Simulation summary

compound & theory & remark & relative stability of substitutional Cl (energy above the lowest-energy Cl state there) [eV] & energy of substitutional Cl paired with an Mo-site vacancy, relative to the lowest-energy Cl state there [eV] & ΔE of the Cl interstitial or interstitialcy vs. the most stable Cl configuration there [eV] \\
\hline
Cl diffusion along the Σ17 (530)[001] symmetric tilt grain boundary in bcc Mo & GGA-PBEsol & the same calculation in r2SCAN missed its lab check & 0.00 & 0.68 & 0.14 \\